Simulation summary

| crystal | symmetry | case | method | DOS near EF (about ±0.4 eV) [states/eV per atom] |
|---|---|---|---|---|
| Ba₃SrSi₆ | Amm2 | - | r²SCAN | 0.443 |
| Mg4La2PdAu | Amm2 | Pt substituting for Au, 1 in 4 | r2SCAN+rVV10 | 0.554 |
| La₃YIn₄ | P4/mmm | - | GGA-PBEsol | 0.713 |
| Hf₂Zr₅C₇ | R3̄m | neutral Zr-site vacancy (site 3 of 3), 42-atom cell | rev-vdW-DF2 | 0.279 |